| Compound | Space group | System | Theory | Remark | Average DOS within approximately ±0.2 eV of the Fermi level [states/eV per atom] |
|---|---|---|---|---|---|
| RuSn3Sr(100) surface | I4mm, #107 | 7.2 Å thick film | r²SCAN | - | 0.726 |
| RuB | - | (10-10) film, about 12 Å thick, with P for the outermost B | HSE | - | 0.240 |
| BaRh2Sn | P6_3/mmc, #194 | - | r2SCAN+SOC | - | 0.657 |
| Ba4PSn(101) surface | P4/mmm, #123 | 13.7 Å thick film | HSE | - | 0.517 |
| AgLa3Mg2(110) surface | P4/mmm, #123 | 11.0 Å thick film | HSE | - | 0.870 |
| Zr3Ti2N5 | I4/mmm | - | r²SCAN | - | 0.396 |
| Ag5Zr3 | - | (110)-cut slab, roughly 7 Å in thickness, outermost Ag sites occupied by Mg | optB88-vdW | - | 0.862 |
| AgSn4(101) surface | P4/nbm, #125 | 6.6 Å thick film | DFT-LDA | doubtful | 0.360 |
| In5NiPd6(001) surface | Immm, #71 | 12.9 Å thick film | r²SCAN | - | 0.460 |
| GeNi2Y | - | (10-10)-cut slab, thickness ≈ 10 Å, indices referred to the ordered cell, Au substituted for the outermost Ni | r²SCAN | - | 0.594 |
| Ni3Te2Se4 | C2/m | (110) surface, 3.6 Å film | r2SCAN+rVV10 | doubtful: the average over energy may be far from the value at the Fermi level itself, and can even change the other way | 0.536 |
| Ga2IrRuSr(100) surface | I-4m2, #119 | 12.7 Å thick film | GGA-PBEsol | - | 0.674 |
| PdAu2Al6 | Immm | (001) surface, 19.0 Å film | r²SCAN | - | 0.400 |
| AgMgSc4 | - | (101)-cut slab, ~13 Å thick | PBEsol+SOC | - | 1.755 |
| PtSTe | P2_1/m, #11 | - | HSE | - | 0.197 |
| IrLaOSb | P4/nmm, #129 | - | r²SCAN | - | 0.310 |